1. Ba24ZrMo7O48 (P1): r²SCAN shear modulus G 37 GPa, Young modulus 99 GPa
2. Ca2NiTeO6 (P21/c): r²SCAN shear modulus G 73 GPa, Young modulus 188 GPa
3. hexagonal Rh6CaGeP3 (P-6m2, #187): r²SCAN shear modulus G 60 GPa, Young modulus 163 GPa
4. tetragonal SnCdTl2Te4 (I-42m, #121): r²SCAN+rVV10 shear modulus G 15 GPa, Young modulus 38 GPa
5. hexagonal Sn2Ga6Co (P-62m, #189): r²SCAN shear modulus G 22 GPa, Young modulus 60 GPa
6. monoclinic V8ZrIn7O32 (C2/m, #12): PBEsol shear modulus G 40 GPa, Young modulus 102 GPa
7. ZnSnN2 (Pmc21): r²SCAN shear modulus G 71 GPa, Young modulus 184 GPa
8. CaMn2F6 (P-31m): r²SCAN+rVV10 shear modulus G 27 GPa, Young modulus 73 GPa
9. triclinic RePd15Se32 (P-1, #2): r²SCAN shear modulus G 28 GPa, Young modulus 73 GPa
10. double perovskite UZnSr2O6: r²SCAN shear modulus G 46 GPa, Young modulus 122 GPa
11. Cu2ZnSiTe2Se2 (C2): r²SCAN shear modulus G 29 GPa, Young modulus 76 GPa
12. tau-Co23B6: r²SCAN shear modulus G 87 GPa, Young modulus 233 GPa
13. orthorhombic CdHg2Te2S (Imm2, #44): r²SCAN+rVV10 shear modulus G 14 GPa, Young modulus 38 GPa
14. monoclinic ZrSrGe2O7 (P2_1/c, #14): r²SCAN shear modulus G 46 GPa, Young modulus 117 GPa
15. rock-salt KCl (Fm-3m): r²SCAN+rVV10 shear modulus G 11 GPa, Young modulus 28 GPa; vs experimental value: shear modulus = 9.4 GPa (sylvite, single crystal, 298 K), Young's modulus = 23 GPa (polycrystal, 298 K)
16. Ru2BeSi (Fm-3m): r²SCAN shear modulus G 138 GPa, Young modulus 353 GPa